RPBE//rev-vdW-DF2 run on Si2H6* dissociation into SiH3SiH2* + H* on the Ir(111) surface at an acac coverage of 3.1 nm⁻², 1.61 nm² cell, acac: acetylacetonate (remark: the layer rearranges into a lower form than its reference; the layer rearranges into a higher form than its reference, and a lower one may exist; the layer has a lower arrangement that the search missed; the barrier may be too high, as the path starts above the reactants' lowest state; the search may have missed a lower arrangement of the layer; the saddle is mainly another motion than the bond's breaking) finished: reverse barrier height, E_b,rev, from products at infinite separation on the surface = 1.53 eV
rev-vdW-DF2 run on surface reaction CH3OH_ads → CH2OH_ads + H_ads on Mo(110) with 10.7 × 10¹⁴ cm⁻² of preadsorbed F, 1.12 nm² cell (remark: this method missed its lab check on clean surfaces' barriers; the layer rearranges into a higher form than its reference, and a lower one may exist; the layer has a lower arrangement that the search missed; the barrier may be too high, as the path starts above the reactants' lowest state; counts from the reactant's rearranged layer; the top may be too high, as its layer is in a higher form than the reactant's) finished: reverse barrier height, E_b,rev, from products at infinite separation on the surface = 1.16 eV
RPBE//rev-vdW-DF2 run on decomposition of adsorbed NH2 to adsorbed NH and adsorbed H on silicon-terminated tetragonal MoSi2(112) with 16.9 extra silicon atoms preadsorbed per square nanometer, 1.24 nm² cell (remark: the surface itself rearranges; the layer rearranges into a lower form than its reference; the layer has a lower arrangement that the search missed) finished: reverse barrier height, E_b,rev, from products at infinite separation on the surface = 2.02 eV
rev-vdW-DF2 run on decomposition of adsorbed C2H5 to adsorbed C2H4 and adsorbed H on aluminum-terminated θ-CuAl2(001) with 10.9 preadsorbed oxygen atoms per square nanometer, 1.46 nm² cell (remark: this method missed its lab check on clean surfaces' barriers; the surface itself rearranges; the layer rearranges into a higher form than its reference, and a lower one may exist; the layer has a lower arrangement that the search missed; may include a further rebuilding of the surface) finished: reverse barrier height, E_b,rev, from products at infinite separation on the surface = 0.57 eV
optB88-vdW//rev-vdW-DF2 run on RhCl(PF3)* → RhCl* + PF3* on Rh(111) precovered with 6.0 N atoms/nm², 1.01 nm² cell (remark: the same calculation in rev-vdW-DF2 missed its lab check on clean surfaces' barriers; the layer rearranges into a lower form than its reference; the layer has a lower arrangement that the search missed) finished: reverse barrier height, E_b,rev, from products at infinite separation on the surface = 1.26 eV
optB88-vdW//rev-vdW-DF2 run on the reaction NH* + O* → OH* + N* on Si-terminated CoSi2(111) precovered with 16.1 Si per nm², 1.12 nm² cell (remark: the same calculation in rev-vdW-DF2 missed its lab check on clean surfaces' barriers; the surface itself rearranges) finished: reverse barrier height, E_b,rev, from products at infinite separation on the surface = 0.90 eV
RPBE//rev-vdW-DF2 run on RuCl2(CO)2* → RuCl2(CO)* + CO* on Ru(0001) precovered with 5.9 Cl atoms/nm², 1.02 nm² cell (remark: an adsorbed state may be short-lived; the barrier may be too high, as the path starts above the reactants' lowest state; the saddle has no imaginary mode on a rigid slab; the barrier may be too low, as DFT didn't follow the whole path; an earlier saddle may be higher) finished: reverse barrier height, E_b,rev, from products at infinite separation on the surface = 1.89 eV
r2SCAN+rVV10//rev-vdW-DF2 run on bond scission step SiH2Cl2* → SiHCl2* + H* on the Co/Si-terminated (100) facet of CoSi at an initial coverage of 8.5 Cl* per nm², 1.17 nm² cell (remark: the same calculation in rev-vdW-DF2 missed its lab check on clean surfaces' barriers; the surface itself rearranges; the energy of spin polarization is rev-vdW-DF2's; the layer rearranges into a higher form than its reference, and a lower one may exist; the products may have a lower form, or attract; getting through the layer probably has a higher barrier; the slab's lower magnetic state isn't used; the top lies below the separated reactants or products) finished: reverse barrier height, E_b,rev, from products at infinite separation on the surface = -0.25 eV
optB88-vdW//rev-vdW-DF2 run on bond scission step C2H4* → CH2CH* + H* on the Al/Sc-terminated (111) facet of Al3Sc at an initial coverage of 13.8 N* per nm², 1.16 nm² cell (remark: the same calculation in rev-vdW-DF2 missed its lab check on clean surfaces' barriers; the surface itself rearranges; the layer rearranges into a higher form than its reference, and a lower one may exist; the layer rearranges into a lower form than its reference; the layer has a lower arrangement that the search missed; the barrier may be too high, as the path starts above the reactants' lowest state; counts from the reactant's rearranged layer; the top may be too high, as its layer is in a higher form than the reactant's; the layer is metastable) finished: reverse barrier height, E_b,rev, from products at infinite separation on the surface = 2.36 eV
optB88-vdW//rev-vdW-DF2 run on the reaction Si3H8* + Cl* → SiH3SiH2SiH2* + HCl* on Si-terminated C54-TiSi2(111) precovered with 10.3 Cl per nm², 1.36 nm² cell (remark: the same calculation in rev-vdW-DF2 missed its lab check on clean surfaces' barriers; the surface itself rearranges; the layer rearranges into a lower form than its reference; an adsorbed state may be short-lived; the layer has a lower arrangement that the search missed; the barrier may be too high, as the path starts above the reactants' lowest state; may include a further rebuilding of the surface) finished: reverse barrier height, E_b,rev, from products at infinite separation on the surface = 1.97 eV